DFT results

Within r2SCAN+rVV10, orthorhombic Sb7O6F9 [Aem2, no. 39] is found to have a Sb–F nearest-neighbor distance of 1.94 Å and a Sb–O nearest-neighbor distance of 1.98 Å.
Sr4BiSbN [Cmcm] was studied in r2SCAN+rVV10, where its Sr–N nearest-neighbor distance equals 2.54 Å, its Sr–Bi nearest-neighbor distance equals 3.39 Å and its Sr–Sb nearest-neighbor distance equals 3.39 Å.
trigonal Ac3CoMn2O9 [P-3m1, no. 164] was studied in r2SCAN+U, where its Mn–O nearest-neighbor distance equals 1.94 Å, its Co–O nearest-neighbor distance equals 2.02 Å and its Ac–O nearest-neighbor distance equals 2.77 Å.
Within r2SCAN+rVV10, orthorhombic CsNa2BSe3 [Pmmn, no. 59] is found to have a B–Se nearest-neighbor distance of 1.94 Å, a Na–Se nearest-neighbor distance of 2.85 Å and a Cs–Se nearest-neighbor distance of 3.69 Å.
Within r2SCAN+rVV10, rhombohedral Ba4P2I [R-3m, no. 166] is found to have a Ba–P nearest-neighbor distance of 3.18 Å and a Ba–I nearest-neighbor distance of 3.67 Å.
Within r2SCAN+rVV10, triclinic CsLi2YI6 [P1, no. 1] is found to have a Li–I nearest-neighbor distance of 2.72 Å, an Y–I nearest-neighbor distance of 2.97 Å and a Cs–I nearest-neighbor distance of 3.79 Å.
Within r2SCAN+U, tetragonal K3Mn2Cl2F5 [I4/mmm, no. 139] is found to have a Mn–F nearest-neighbor distance of 2.08 Å, a Mn–Cl nearest-neighbor distance of 2.52 Å and a K–F nearest-neighbor distance of 2.93 Å.
rhombohedral BaZrSb2 [R-3m, no. 166] was studied in r2SCAN+rVV10, where its Zr–Sb nearest-neighbor distance equals 2.97 Å and its Ba–Sb nearest-neighbor distance equals 3.43 Å.
orthorhombic CaZnIn4 [Cmcm, no. 63] was studied in r2SCAN, where its Zn–In nearest-neighbor distance equals 2.74 Å, its In–In nearest-neighbor distance equals 3.02 Å and its Ca–In nearest-neighbor distance equals 3.28 Å.
tetragonal VZnGa [P4/nmm, no. 129] was studied in r2SCAN, where its V–V nearest-neighbor distance equals 2.62 Å, its V–Ga nearest-neighbor distance equals 2.63 Å and its Zn–Ga nearest-neighbor distance equals 2.69 Å.
Within r2SCAN+U, SrYCoO4 [P1] is found to have a Co–O nearest-neighbor distance of 1.87 Å, an Y–O nearest-neighbor distance of 2.26 Å and a Sr–O nearest-neighbor distance of 2.36 Å.
monoclinic Rb2Sc2ZrTe6 [C2/m, no. 12] was studied in r2SCAN+rVV10, where its Zr–Te nearest-neighbor distance equals 2.91 Å, its Sc–Te nearest-neighbor distance equals 2.93 Å and its Rb–Te nearest-neighbor distance equals 3.59 Å.
Within r2SCAN, orthorhombic SrMgIn6 [Amm2, no. 38] is found to have an In–In nearest-neighbor distance of 2.98 Å, a Mg–In nearest-neighbor distance of 3.01 Å and a Sr–In nearest-neighbor distance of 3.39 Å.
tetragonal RaBe2N2 [I4/mcm, no. 140] was studied in r2SCAN, where its Be–N nearest-neighbor distance equals 1.65 Å and its Ra–N nearest-neighbor distance equals 3.06 Å.
monoclinic NaLi2SiF8 [P2/m, no. 10] was studied in r2SCAN, where its Si–F nearest-neighbor distance equals 1.69 Å, its F–F nearest-neighbor distance equals 1.92 Å, its Li–F nearest-neighbor distance equals 2.00 Å and its Na–F nearest-neighbor distance equals 2.27 Å.
Li2ScPaSe4 [P2/m] was studied in r2SCAN, where its Li–Se nearest-neighbor distance equals 2.73 Å, its Sc–Se nearest-neighbor distance equals 2.76 Å and its Pa–Se nearest-neighbor distance equals 2.85 Å.
Within r2SCAN, tetragonal TiCuAl2 [P4/mmm, no. 123] is found to have a Cu–Al nearest-neighbor distance of 2.56 Å and a Ti–Al nearest-neighbor distance of 2.81 Å.
orthorhombic Hf2RhIr [Pmmn, no. 59] was studied in r2SCAN, where its Hf–Rh nearest-neighbor distance equals 2.74 Å and its Hf–Ir nearest-neighbor distance equals 2.79 Å.
Within r2SCAN+rVV10, monoclinic K2Np2PuSe6 [C2/m, no. 12] is found to have a Pu–Se nearest-neighbor distance of 2.88 Å, a Np–Se nearest-neighbor distance of 2.90 Å and a K–Se nearest-neighbor distance of 3.31 Å.
Within r2SCAN, tetragonal Sc5Co2Ag [I4/mcm, no. 140] is found to have a Sc–Co nearest-neighbor distance of 2.64 Å and a Sc–Ag nearest-neighbor distance of 2.98 Å.
La2Ir4CuSb3 [P-4m2] was studied in r2SCAN, where its Ir–Sb nearest-neighbor distance equals 2.55 Å, its Ir–Cu nearest-neighbor distance equals 2.59 Å and its La–Ir nearest-neighbor distance equals 3.30 Å.
monoclinic AgNpBr5 [C2/c, no. 15] was studied in r2SCAN+rVV10, where its Ag–Br nearest-neighbor distance equals 2.61 Å and its Np–Br nearest-neighbor distance equals 2.71 Å.
Within r2SCAN+rVV10, K2LiNp2S6 [C2/m] is found to have a Np–S nearest-neighbor distance of 2.63 Å, a Li–S nearest-neighbor distance of 2.75 Å and a K–S nearest-neighbor distance of 3.16 Å.
C22H10Cl6 [P-1] was studied in r2SCAN+rVV10, where its C–H nearest-neighbor distance equals 1.08 Å, its C–C nearest-neighbor distance equals 1.36 Å and its C–Cl nearest-neighbor distance equals 1.71 Å.
Within r2SCAN, tetragonal La2Rh4GaAs3 [P-4m2, no. 115] is found to have a Rh–As nearest-neighbor distance of 2.45 Å, a Rh–Ga nearest-neighbor distance of 2.49 Å and a La–Rh nearest-neighbor distance of 3.26 Å.
tetragonal CaIrPtGa2 [P4/nmm, no. 129] was studied in r2SCAN, where its Ir–Ga nearest-neighbor distance equals 2.45 Å, its Pt–Ga nearest-neighbor distance equals 2.53 Å and its Ca–Ir nearest-neighbor distance equals 3.16 Å.
Within r2SCAN+rVV10, C9H6O4 [P21/c] is found to have a C–H nearest-neighbor distance of 1.08 Å, a C–O nearest-neighbor distance of 1.21 Å and a C–C nearest-neighbor distance of 1.37 Å.
Within r2SCAN, orthorhombic Ba6Ge5N2 [Pmmn, no. 59] is found to have a Ge–N nearest-neighbor distance of 1.89 Å, a Ge–Ge nearest-neighbor distance of 2.59 Å, a Ba–N nearest-neighbor distance of 2.61 Å and a Ba–Ge nearest-neighbor distance of 3.22 Å.
Within r2SCAN, trigonal La3AgIn2 [P-3m1, no. 164] is found to have a La–In nearest-neighbor distance of 3.35 Å and a La–Ag nearest-neighbor distance of 3.37 Å.
Within r2SCAN+U+rVV10, triclinic Rb3TiCl6 [P-1, no. 2] is found to have a Ti–Cl nearest-neighbor distance of 2.39 Å and a Rb–Cl nearest-neighbor distance of 3.12 Å.
Within r2SCAN, Hf3TiSn2C2 [P3m1] is found to have a Ti–C nearest-neighbor distance of 2.19 Å, a Hf–C nearest-neighbor distance of 2.27 Å, a Ti–Sn nearest-neighbor distance of 2.96 Å and a Hf–Sn nearest-neighbor distance of 3.06 Å.
TaMnCoRu [F-43m] was studied in r2SCAN, where its Mn–Co nearest-neighbor distance equals 2.63 Å, its Ta–Co nearest-neighbor distance equals 2.63 Å and its Ta–Ru nearest-neighbor distance equals 2.63 Å.